DFT results

LDA run on Al3PAsSb (P3m1) finished: transverse speed of sound in a polycrystal = 3.236 km/s, elastic Debye temperature = 374.7 K
r2SCAN run on AuVO3 (Cm) finished: transverse speed of sound in a polycrystal = 1.826 km/s, elastic Debye temperature = 243.8 K
PET-OMat-S (machine-learned potential) run on Ca3FeCu2O6 (C2/m) finished: transverse speed of sound in a polycrystal = 3.657 km/s, elastic Debye temperature = 526.5 K
GFN1-xTB (tight binding) run on B2NP (P-4m2) finished: transverse speed of sound in a polycrystal = 7.822 km/s, elastic Debye temperature = 1240 K